According to r²SCAN, Cs2Cd3S4 in Ibam has a cell volume per atom of 30 A^3/atom. According to r2SCAN+rVV10, TlDyTe2 in R-3m has a modulus of rigidity (G) of 22 GPa and a Young's modulus E of 56 GPa. At the r²SCAN level, CaSnAs2 in Fdd2 (spin polarization neglected) shows a cell volume per atom of 27 A^3/atom. At the r2SCAN+rVV10 level, NaLiSrZnAs2 in P3m1 shows a net magnetic moment μ of 0.0 μB per atom. At the PBEsol level, bismuth vanadium tetraoxide (BiVO4) in I41/acd shows a bulk modulus of 82 GPa. Experimentally, BiVO4 (C2/c) has a bulk modulus of 150 GPa. At the HSE06 level, KCa11Sb6 in I4/mmm shows a calculated band gap E_g of 0.3 eV. At the r²SCAN level, Y6Mg6N4Se7Br2F2 in C2/m shows a modulus of rigidity (G) of 42 GPa and a Young's modulus E of 106 GPa. According to r2SCAN+rVV10, KNaSrTeI2 in Ibam has a mass density of 3.88 g cm⁻³, an E_hull (compound itself excluded from the hull) of 44 meV per atom and a cohesive energy of 3.25 eV/atom. According to r²SCAN, ordered Na1.5Li0.5ZrO3 in C2/m has a mass density of 4.12 g cm⁻³, an E_hull (compound itself excluded from the hull) of 5 meV per atom and a cohesive energy of 5.61 eV/atom. According to r²SCAN, Hf4Nb2Pt6In4SnSb in C2 has a ΔH_f of -0.7 eV/atom. At the r²SCAN level, a (010) slab of Be3MoN4 in Pmn21 shows a γ_surf of 1.0 J m-2. According to r²SCAN, the (001) surface of K7AgSi4O12 in Pm (remark: perhaps lowered by a distortion) has a γ_surf of 0.5 J m-2.